monoclinic NbTaLiNaO6 (Cm) / HSE06 (remark: doubtful: it includes the strain energy of another functional's geometry) / excess enthalpy over a mechanical mixture of Amm2 Li2TaNbO6 and Amm2 Na2TaNbO6 2.051 meV per atom
NaLi3Ta2Nb2O12 (Cm) / PBE / excess enthalpy over a mechanical mixture of Amm2 Li2TaNbO6 and Amm2 Na2TaNbO6 3.937 meV per atom